Compound; Symmetry; Method; Result
orthorhombic Pd2Rh3V3; #47; r2SCAN meta-GGA; "EFG V_zz (Pd) -2.92 ×10²¹ V/m²; Pd quadrupolar asymmetry parameter η_Q 0.84; abs(C_Q) for Pd 46.6 MHz; position of the highest-frequency peak in the palladium NQR spectrum 12.6 MHz"
triclinic C12H18N4O; #2; r2SCAN+rVV10; "average Bader volume of C 9.4 Å3; average Bader volume of H 6.2 Å3; average Bader volume of O 15.8 Å3; average Bader volume of N 11.6 Å3"